Mn in place of W at the WSi<sub>2</sub>(110) (tetragonal) / TiN(111) (Ti-terminated) coincidence interface, most stable site, solute coverage 1 atom per 0.71 nm², 4:9 coincidence cell, 0.2° rotation, TiN strained 1.2% and 0.4%
functional: r2SCAN
remark: an idealized interface, with no sites tried inside the TiN
nearest Si neighbor distance of the Mn solute: 2.41 angstrom
nearest Ti neighbor distance of the Mn solute: 2.53 angstrom
nearest W neighbor distance of the Mn solute: 3.09 angstrom
Bader partial charge of the Mn impurity atom: 0.02 e
Hirshfeld-projected local moment on the Mn impurity atom: 2.01 Bohr magnetons
V<sub>Voronoi</sub> of the Mn solute: 13.1 Å3

gaseous V(OiPr), name: isopropoxovanadium
functional: binary-encounter-Bethe (BEB) theory on Hartree-Fock orbitals with an ωB97M-V threshold
remark: not checked against measurements; Hartree-Fock's electronic state may differ from DFT's
electron-impact TICS at 8 eV: 0.495 Å²
electron-impact TICS at 10 eV: 1.07 Å²
electron-impact TICS at 12 eV: 1.65 Å²
electron-impact TICS at 15 eV: 2.90 Å²
electron-impact TICS at 20 eV: 5.61 Å²
electron-impact TICS at 30 eV: 9.47 Å²

gaseous GaHMe2, name: hydridodimethylgallium
functional: ωB97M-V//ωB97X-D3(BJ)
weight of C-centered 2p orbitals in the vertical-ionization hole orbital: 76 %
weight of Ga-centered 4p orbitals in the vertical-ionization hole orbital: 11 %
weight of H-centered 1s orbitals in the vertical-ionization hole orbital: 6 %
r<sub>rms</sub> of the orbital vacated on vertical ionisation: 1.9 angstrom

the gas-phase dissociative ionization e⁻ + SeHMe → SeMe + H⁺ + 2 e⁻
functional: B2GP-PLYP-D3(BJ)//ωB97X-D3(BJ)
remark: not checked against measurements
minimum energy thermochemically required for the reaction at 0 K: 16.65 eV